periclase (MgO), Ti_Mg, net charge: +1, unpaired electrons: 1 / DFT (PBEsol) / Ti–O interatomic distance (2 closest O neighbours) 2.02 angstrom / interatomic distance r(Ti–O) to the 3rd through 6th closest O atoms 2.09 angstrom